Simulation summary

According to DFT (r2SCAN), Ti2NbC2 (space group C2/c) has a compression modulus of 194 GPa.
At the r2SCAN+rVV10 level, LiDyO2 (space group R-3m) (remark: 4f moments left out) shows a net spin moment of 0.0 μB per atom.
At the r2SCAN+rVV10 level, tungsten(IV) oxide (0001) (space group P63/mmc) shows a surface energy per unit area of 0.2 J/m2.
At the DFT (r2SCAN) level, Nb29N50 (space group Amm2) shows a ρ_calc of 5.47 g/cm^3, a decomposition energy (negative if stable) of 130 meV atom⁻¹, a cohesive energy of 6.30 eV/atom and a Fermi-level density of states of 0.24 per eV per atom.